Simulation summary

Compound	Case	Theory	Remark	Result
Al(CH3)Br2 adsorbed on Al-terminated Al3Ta(110)	-	detailed balance with unit sticking on RPBE//rev-vdW-DF2	the same calculation in rev-vdW-DF2 missed its lab check on binding energies	log10 of the desorption rate constant in s⁻¹ (200 °C) 5.4; log10 of the desorption rate constant in s⁻¹ (300 °C) 7.4; log10 of the desorption rate constant in s⁻¹ (400 °C) 8.8
clean Mo(110)	C atom (bonded to 2 H, C and S) of intact adsorbed HexSH, coverage 0.89 × 10¹⁴ cm⁻²	r²SCAN on r²SCAN+rVV10 geometries	at best metastable, as a reacted form is lower	Bader charge of C (ground state) -0.12 e; Bader charge of C (with the core hole, counting its charge) -1.07 e; adsorbate's gain of Bader electrons with the core hole (which overstates the charge transfer) 0.73